Q: What does HSE06 give for tetragonal PbTiO3 (P4mm)?
A: The calculated direct band gap is 3.450 eV.

Task: estimate the r2SCAN result for InGa<sub>2</sub>BAs<sub>4</sub> (#6) (+1.2% isotropic strain within the (001) plane).
Answer: length of lattice vector a 6.601 Å, b-axis lattice constant 3.947 Å, lattice constant c 6.769 Å, D<sub>calc</sub> 5.318 g/cc, mean nearest-neighbour distance 2.313 Å and minimum first-shell distance around B 2.104 Å

Q: What does r2SCAN give for B<sub>4</sub>N<sub>3</sub>P (#215)?
A: The average electron effective mass is 0.35 m_0.

Q: What does PBE give for Al<sub>2</sub>BiLaO<sub>6</sub> (#155) (remark: doubtful)?
A: The hole conductivity effective mass (directional harmonic mean) is 1.380 m_0.

Q: What does PET-MAD-S 1.6 (machine-learned potential) give for tetragonal SnP (-3% biaxial strain in (001), no Poisson relaxation)?
A: The frequency of the lowest Γ-point optical mode (negative values denote imaginary frequencies) is 248.0 cm^-1.

Task: estimate the r2SCAN result for Pb3ZrSn2O9 (P4/mmm).
Answer: average volume per atom 13.9 Å3/atom

Q: What does PBE give for NiPdGeSi (#99)?
A: The average volume per atom is 14.1 Å3/atom.

Q: What does PBE+D3(BJ) give for WS<sub>3</sub> (#129)?
A: The E<sub>f</sub> is -0.13 eV atom⁻¹.